Computed values

| Crystal | Symmetry | System | Theory | Remark | Result |
|---|---|---|---|---|---|
| a-InGaZnO (In:Ga:Zn = 3:1:2) | - | Ga atom (bonded to 4 O; to 5 O without the defect; 2.25 Å from the defect) at an O vacancy holding two H (charge +2; as one H on metal and a hydroxyl; the missing O was bonded to 2 In, 1 Ga and 1 Zn; nearest metals In at 2.0 Å, In at 2.2 Å, Ga at 2.2 Å, Zn at 2.9 Å and Ga at 3.4 Å) | r2SCAN | such values missed their lab check; a learned potential made the glass | ⁷¹Ga C_Q 11.7 MHz; electric field gradient asymmetry parameter 0.45 |
| Hf vacancy on Si-terminated C49 HfSi2(021) | - | ideal cut | r2SCAN | this method missed its lab check on pure metals' adatoms; its lowest form is Si vacancy plus Hf vacancy plus Si adatom; a lower path may exist; a lower form of the defect may exist; another, rearranged cut of this plane is lower; this ideal face wouldn't be stable in equilibrium | energy barrier for migration transverse to [100] from the lowest metastable minimum on the path 3.34 eV; energy difference ΔE (saddle point minus unreconstructed defect) for the path across [100] 3.21 eV |
| diamond cubic silicon | Fd-3m | N in an interstitial position, charge 0, Cs symmetry, local vibrational mode: the 3rd highest of 4, mostly of atoms other than the defect's N | r2SCAN | - | isotopic shift Δν in the harmonic approximation (³⁰Si relative to ²⁸Si at a site 1.73 Å from the N of the defect) -8.3 cm^-1 |
| a-InGaZnO (In:Ga:Zn = 5:1:6) | - | 11 non-hydroxyl O atoms (those within 4 Å of the defect) at interstitial H (charge +1; as a hydroxyl; nearest metals Zn at 2.4 Å, Zn at 2.6 Å, In at 2.7 Å, In at 2.9 Å and Zn at 3.0 Å) | r2SCAN | not checked against measurements; a learned potential made the glass; without the cell's charged background, about 0.2 eV higher per unit of positive charge | average O 1s XPS binding-energy shift (initial-state approximation, referenced to the same atoms without the defect) 0.10 eV |
| SiH2Cl* → SiH2* + Cl* on Rh(211) | - | - | rev-vdW-DF2 | not checked against measurements; a bond is so stretched that an adsorbate may be little more than its pieces | reaction energy for separately adsorbed reactants and products -0.68 eV |
| hydroxylated m-ZrO2(-111) slab carrying 4.5 bridging OH per nm² | - | full inhibitor layer of bis(dimethylamino)dimethylsilane (bound by SiMe2(NMe2)2 + H* → SiC4H12N* + C2H7N), 1.33 nm² cell, 2.3 molecules per nm² | r2SCAN+rVV10 | this method missed its lab check on layers' densities and losses | layer-averaged reaction energy per molecule -1.62 eV; reaction energy for reinstating the most weakly bound molecule in the layer -1.55 eV |
| loss of one H atom from adsorbed CH2CCHCCH to the Al/Ir-terminated IrAl(110) surface, leaving CHCCHCCH* and H* | - | - | rev-vdW-DF2 | this method missed its lab check | activation energy from the adsorbed reactant 0.53 eV; transition-state energy relative to the gas-phase reactant -3.11 eV |
| bilayer WS2 (0° twist, halfway between AbA BcB and AbA CaC) | - | under a vertical pressure of 8 GPa, sites lettered from the bottom, anions in capitals | LDA | not checked against measurements | stacking energy (enthalpy) relative to AbA BcB 66.80 meV per unit cell; vdW gap d_vdW (atomic plane to atomic plane) 2.581 Å |
| zinc-blende SiGe | F-43m | interstitial B, an ordered alloy, net spin 1 μB at charge 0 and 0 μB at charge -1, in a metastable form at charge 0 | HISS | one charge is never the lowest (negative U); this method missed its lab check | (0/−) charge transition level above the VBM 0.72 eV; (0/−) charge transition level below the CBM 0.63 eV |
| N in place of one Mo atom 0.7 Å below the stepped Mo(321) surface | - | N relaxes off the site | rev-vdW-DF2 | this method missed its lab check on pure metals; metastable, as the impurity lies lower away from the site | substitutional incorporation energy (N source: gaseous NH3 minus 3/2 H2, Mo sink: crystalline Mo) 0.35 eV; segregation energy ΔE_seg referenced to a like site 4.0 Å beneath the surface (negative values favour this site) -1.86 eV |
| tetragonal hafnia | - | N substitutional on O | HSE06 | - | nearest-neighbour distance d_NN of N (neighbour: O), charge +1 1.46 Å; magnitude of the N displacement from its lattice site for defect charge +1 0.01 Å; nearest-neighbour distance d_NN of N (neighbour: Hf), charge -1 2.04 Å; magnitude of the N displacement from its lattice site for defect charge -1 0.11 Å |
| perovskite-structured BaZrO3 | - | (111) film at 0% biaxial strain, space group C2/c | LDA | not checked against measurements; its symmetry isn't settled | strain energy E_strain relative to the zero-stress cell 0.4 meV per formula unit; average in-plane stress (tensile positive) 0.1 GPa |
| cleavage of the Al–N bond by H2SO4 in water for the Al(OH)2(H2O)-NHAl(OH)2(H2O) cluster model of AlN | - | 3 further explicit waters, etchant at 1 mol/L, its parts already together, a path on which the metal first binds the new group | ωB97M-V/SMD//B3LYP-D4 | this method missed its lab check; the metal has fewer neighbors than in many solids, so may react far more easily than its film; the metal may hold too few waters; ωB97M-V's barriers on metals are below measured ones; forms with a further bridge, which can be much lower, were left out | electronic part (gas phase) of the Gibbs activation barrier at 25 °C 66.8 kJ mol⁻¹; implicit solvation term in ΔG‡ (25 °C) 44.0 kJ mol⁻¹; ΔZPE term of the free-energy barrier ΔG‡ at 25 °C -14.9 kJ mol⁻¹; thermal enthalpy contribution to the Gibbs free energy of activation at 25 °C 3.4 kJ mol⁻¹; activation entropy term −TΔS‡ at 25 °C -8.8 kJ mol⁻¹ |
| the gas-phase dissociative ionization e⁻ + SiHMeCl → SiMeCl⁺ + H + 2 e⁻ | - | - | PBE0-D3(BJ)//ωB97X-D3(BJ) | not checked against measurements | thermodynamic threshold (T = 0 K) 10.91 eV |
| amorphous-phase Ga2O3 | - | O atom (bonded to 4 Ga; 2.29 Å from the defect) at interstitial H (charge -1; as a hydroxyl; nearest metals Ga at 2.4 Å, Ga at 2.5 Å, Ga at 2.5 Å, Ga at 2.6 Å and Ga at 2.9 Å) | r2SCAN | not checked against measurements; a learned potential made the glass; metals trap two of the electrons, and in HSE06 such forms are almost never as stable as charge +1; without the cell's charged background, about 0.2 eV higher per unit of positive charge; with the core hole its sign may differ | O 1s binding energy shift in the initial-state approximation, relative to the O mean in the pristine film 0.24 eV; ΔE_B(O 1s, initial state) with respect to the same site in the defect-free cell 0.02 eV |
| PSG with a 1:8 P:Si atomic ratio (modeled as Si32P4O74) | - | reaction Si-O + H2O → Si-OH + H-O of one molecule with one Si-O bond, at one 1.62 Å bond picked for a low transition state, with the attacked Si bonded to 4 O, and the leaving O to 2 Si at an angle of 132° to the bond | r2SCAN+rVV10 | barely checked against measurements; the glass is a bond-switching model; probably about 0.2 eV too low, to judge by coupled cluster on molecules | E_TS (vs. free gas + empty glass) 0.20 eV; barrier to reaction from the molecule's energetically most favourable state beside the bond 0.83 eV |
| gaseous Pd(triaz)2 | - | triaz: 1,3-diisopropyltriazenido | ωB97M-V//PBE0-D3(BJ) | - | ground-state spin multiplicity 1 |
| cubic rhodium aluminide (RhAl) | Pm-3m | Al vacancy at the antiphase boundary on (110), with a shift of 1/2[1-11], after sliding sideways from the ideal structure | r2SCAN | not checked against measurements; the reference site may not be converged | segregation energy at the site closest to the fault plane (negative = bound) 1.183 eV; segregation energy at the lowest-energy site near the fault (negative = bound) 0.500 eV |
| Ru(EtCp)2 adsorbed on β-Si3N4(0001) with 6.0 NH2 and 6.0 NH per nm² | - | coverage 0.67 per nm², intact | r2SCAN+rVV10 | not checked against measurements | energy of adsorption, negative when adsorption is favorable -0.78 eV |
| cleavage of the Ge–O bond by H3PO4 in water for the Ge(OH)3-OGe(OH)3 cluster model of GeO2 | - | 3 further explicit waters, etchant at 1 mol/L, associative path | LC-ωPBE-D3(BJ)/SMD//B3LYP-D4 | this method missed its lab check | free energy of the pre-reaction complex with respect to the isolated reactants at 25 °C 5.8 kJ mol⁻¹; free energy of the Ge–O bond-forming transition state TS1 relative to the isolated reactants at 25 °C 24.9 kJ mol⁻¹; G_rel of the intermediate (adduct, 25 °C, separated reactants as reference) 20.0 kJ mol⁻¹; Gibbs free energy of TS2 (Ge–O bond cleavage with H transfer) relative to the separated reactants at 25 °C 38.4 kJ mol⁻¹; ΔG(separated reactants → product complex) at 25 °C 18.5 kJ mol⁻¹ |
| near-interface oxygen vacancy in a-Al2O3/a-InGaZn4O7 | - | 3.7 Å into the amorphous InGaZn4O7 from interface 1, at a site bonded to 1 In + 3 Zn | TASK | one site in one model; a metastable level in HSE06; not converged with the cell's size; a lower structure may be missing; the same calculation in HSE06 missed its lab check | +2/+1 trap level above the valence band edge of amorphous InGaZn4O7 1.23 eV |
| the gas-phase ion-pair formation e⁻ + AlMe3(OMe2) → AlMe2(OMe2)⁺ + CH3⁻ + e⁻ | - | - | PBE0-D3(BJ)//ωB97X-D3(BJ) | not checked against measurements | thermodynamic threshold (T = 0 K) 8.34 eV |
| tetragonal YNi2P2 (yttrium nickel phosphide) | I4/mmm | r2SCAN structure | r2SCAN | - | G/A (ballistic) across (001) 0.514 ×10¹⁵ S/m²; G/A (ballistic) across (100) 0.446 ×10¹⁵ S/m²; G/A (ballistic) across (110) 0.439 ×10¹⁵ S/m²; G/A (ballistic) across (101) 0.469 ×10¹⁵ S/m²; G/A (ballistic) across (111) 0.453 ×10¹⁵ S/m² |
| Sr-doped monoclinic HfO2 (P21/c) with Sr on 3.12% of cation sites and charge-compensating vacancies on 1.56% of O sites | - | clamped to the polar phase's (111) plane at +3% biaxial strain, in its own lowest orientation, one quasi-random Hf31SrO63 cell | HSE06 on r2SCAN+rVV10 geometries | not checked against measurements | calculated band gap (counting any defect levels) 5.31 eV |
| BuSH adsorbed on W(110), with half a layer of O in threefold hollows (2×1) | - | coverage 0.88 per nm², intact | r2SCAN+rVV10 | at best metastable, as a reacted form is lower in r2SCAN+rVV10 | length of the shortest adsorbate-to-surface S-W bond 2.44 Å; largest adsorption-induced change in S-C bond length 0.037 Å; largest adsorption-induced change in S-H bond length 0.010 Å |
| diffusion of the O vacancy in bulk corundum Al2O3 | - | charge +2 | HSE06 | not checked against measurements; no finite-size charge correction | barrier to migration 1.86 eV |
| pristine copper (111) substrate | - | I atom (bonded to 3 Cu of the surface) of reacted HI (split into I (on Cu) and H (on Cu)), coverage 1.14 per nm² | r2SCAN ΔSCF on r2SCAN+rVV10 geometries | its lab check passed, but had no case like this; other products may be lower | I 3d5/2 XPS peak position on a Fermi-referenced binding-energy scale calibrated with one measured line 619.41 eV |
| N_O defect in a-In-Ga-Zn-O with a cation ratio of In:Ga:Zn = 4:1:1 | - | at an O site originally bonded to Zn at 2.02 Å, In at 2.16 Å, In at 2.16 Å, In at 2.39 Å, Fermi level at the conduction band minimum, against ½N2 and ½O2 | r2SCAN | a learned potential made the glass; not checked against measurements, and a related check on crystals missed; a single hole may be bound too weakly; one site in one model | E^f (q = 0) 4.65 eV |
| RuCl2(CO)* on I-precovered Ru(0001), 4.9 I nm⁻² | - | 1.02 nm² cell | rev-vdW-DF2 | this method missed its lab check on clean surfaces; an adsorbed state may be short-lived | change in E_ads with respect to the pristine surface (positive = less strongly bound) 0.71 eV |
| hydroxylated wurtzite ZnO(0001) with a bridging OH density of 5.6 × 10¹⁴ cm⁻² | - | Cl atom (in AlCl2; bonded to Al) of the adsorbed product of the step O-H* + AlCl3 → O-AlCl2* + HCl, coverage 0.92 per nm² | HSE06 ΔSCF on r2SCAN+rVV10 geometries | not checked against measurements; the slab has an unscreened polarization field; the product may have lower forms | Cl 2p3/2 core-level shift with respect to Al-bound Cl in gaseous AlCl3 -3.97 eV |
| monoclinic (P21/c) Hf0.5Zr0.5O2 with Al on 12.5% of the cation sites, Ce on 6.25% of the cation sites and compensating vacancies on 3.12% of the O sites | - | stress-free, one quasi-random Hf13Zr13Al4Ce2O62 cell | r2SCAN | - | mean static relative permittivity at constant strain 19.6; minimum principal value of the static relative permittivity tensor at fixed strain 16.9; intermediate principal static κ at fixed strain 19.9; maximum principal static dielectric constant, strain-clamped 22.2 |
| 2H-aluminum nitride | - | Ge substitutional on N, charge +1, spin 1, about Cs symmetry, nucleus: Al with 3 N at 1.86 to 1.88 Å and 1 Ge at 2.28 Å, 2.28 Å from the atom with the most spin | HSE06 | the isotropic part lacks core polarization | smallest-magnitude principal component of A(²⁷Al) -2.53 MHz; principal ²⁷Al hyperfine coupling of second-largest magnitude -3.26 MHz; ²⁷Al principal hyperfine constant A_ii (largest in magnitude) 6.47 MHz |